First-principles data

HgCuTeI (No. 51) (gap: HSE06, wavelength: 589, thickness: 30) was studied in r²SCAN with spin-orbit coupling, by independent particles and with the shift to HSE06's gap (remark: rough), where its absorption coefficient at 589 nm with spin-orbit coupling equals 3.99 per μm.